{"compound": "NiPtSi2", "space_group": "P4mm", "system": "Co-on-Pt substitution (CoPt), 1 out of 8", "method": "r2SCAN", "lattice constant a [Å]": 3.264, "lattice constant c [Å]": 4.812, "mean distance from the doped site to its 6 nearest neighbours [Å]": 2.349, "change in volume per atom [%]": -1.922}
{"compound": "GaIn3P2As2", "space_group": "P1", "method": "PBE", "lattice constant a [Å]": 4.202, "lattice constant b [Å]": 7.312, "lattice constant c [Å]": 7.323}
{"compound": "Cu2NbTi", "space_group": "P4mm", "method": "r2SCAN", "lattice constant a [Å]": 3.125, "lattice constant c [Å]": 5.973, "density [g/cm³]": 7.628, "mean distance to the nearest neighbour [Å]": 2.594, "shortest distance between two atoms [Å]": 2.534}
{"compound": "InAlGa2O6", "space_group": "P1", "method": "r2SCAN", "lattice constant a [Å]": 3.112, "lattice constant b [Å]": 5.900, "lattice constant c [Å]": 6.632}
{"compound": "ordered Ge0.25Si0.75", "space_group": "Pmn2_1", "method": "r2SCAN", "lattice constant a [Å]": 3.869, "lattice constant b [Å]": 6.392, "lattice constant c [Å]": 6.690, "density [g/cm³]": 3.149, "mean distance to the nearest neighbour [Å]": 2.359, "shortest distance between two atoms other than H [Å]": 2.345}
{"compound": "Cd3SSe2", "space_group": "P3m1", "method": "PBEsol", "lattice constant a [Å]": 4.248, "lattice constant c [Å]": 20.79}
{"compound": "matlockite-type PbFBr", "experiment": "a = 4.18, c = 7.59 Å (PbFCl type)", "method": "PBEsol", "lattice constant a [Å]": 4.141, "lattice constant c [Å]": 7.551, "density [g/cm³]": 7.851, "mean distance to the nearest neighbour [Å]": 2.746, "shortest distance between two atoms [Å]": 2.537}
{"compound": "Ba2SrTi3O9", "space_group": "P4mm", "method": "LDA", "lattice constant a [Å]": 3.912, "lattice constant c [Å]": 11.78}